Computed values

Compound; Symmetry; System; Theory; Remark; Result
CaZn2AlSi; Imm2; -; DFT-PBEsol; -; average volume per atom 17.9 A^3/atom
Ta5WC6; C2/m; (100) surface, 14.1 Å film; hybrid DFT (HSE06); -; N(E) within ~0.2 eV of E_F 0.209 states/eV per atom
TiClI₂; Ama2; neutral Ti-site vacancy, simulation box of 32 atoms; HSE06+D3(BJ); doubtful: the run may have ended in a false, metastable or unconverged electronic or spin state; "total magnetization of the cell 0.000 μ_B; max. atomic spin moment m_s 0.843 μ_B"
Co5Cu2Al7; P4/mmm; Ir substituting for Co (site 2 of 3), 20% Ir; HSEsol; doubtful: the cells may be in different spin or electronic states, so their differences needn't come from the stated change; N(E) within ~0.4 eV of E_F 0.208 states/eV per atom
HfNb₂Si₂ (hafnium niobium silicide); P4/mbm; (100) surface, 13.6 Å thin film; r2SCAN+SOC; -; E_vac − E_F 4.11 eV
La₂GeI₂; R-3m; As incorporated on the Ge sublattice, on 1 of 7 sublattice sites; r2SCAN+D3(BJ); -; "a-axis lattice constant 4.456 Å; cell parameter along the c axis 32.62 Å; avg. dopant–NN distance (6 neighbors) 3.093 Å; relative change in mean atomic volume -0.721 %"
Ti2V3C4; C2/m; W substituting for V (5-fold site), 1 in 9; hybrid DFT (HSE06); -; N(E) within ~0.4 eV of E_F 0.294 states/eV per atom
Ag₂SbS₃; Imm2; (010) surface, 11.8 Å thin film; DFT (r2SCAN); -; "average nearest-neighbor distance 2.457 Å; z_max − z_min of the slab's atomic positions 9.923 Å; separation of the closest pair of atoms 2.377 Å"
Ta2W2C3Si; C2/m; (010) surface, 6.1 Å film; TM; -; E_vac − E_F 4.61 eV
In₇AlAs₅Sb₃; Pm; neutral In-site vacancy (site 7 of 7), 32-atom host supercell, chemical potentials taken from the elemental phases; hybrid DFT (HSE06); doubtful: it includes the strain energy of another functional's geometry; defect formation enthalpy ΔH_f 2.98 eV
Nb-W-Mo compound NbW₂Mo; -; (010)-oriented film, ~9 Å thick, indexed on the ordered crystal's axes, outermost Mo replaced by Ta; DFT-PBEsol; -; E_vac − E_F 4.79 eV
Mg₂CdO₃ (magnesium cadmium oxide); P2/m; -; DFT-PBEsol; -; "ρ_calc 5.369 g/cm³; average nearest-neighbor distance 2.170 Å; a-axis lattice constant 5.413 Å; length of lattice vector b 3.113 Å; cell parameter along the c axis 7.673 Å; cell angle beta (conventional cell) 90.12 degrees"